[HSE06 on r2SCAN geometries] low-density non-crystalline InGaZnO4 (mass density 5.53 g/cm³), O atom (of a hydroxyl; neighbours Zn at 2.05 Å (which has 5 O), In at 2.22 Å (6 O), In at 2.25 Å (6 O); H at 0.967 Å; 0.97 Å from the defect) at interstitial H (charge +1; as a hydroxyl; nearest metals Zn at 2.6 Å, In at 2.7 Å, In at 2.8 Å, Ga at 3.2 Å and Ga at 3.2 Å) (remark: such values missed their lab check; a learned potential made the glass; includes a lasting rearrangement of the glass): C_Q (e²qQ/h) of ¹⁷O = -6.55 MHz, asymmetry parameter η of the electric field gradient tensor = 0.23